[optB88-vdW] LuFe₄Al₈ (I4/mmm, tetragonal), neutral aluminum vacancy (12-fold site), 26-atom supercell, referenced to the pure elements (remark: doubtful: it includes the strain energy of another functional's geometry): formation energy = 2.25 eV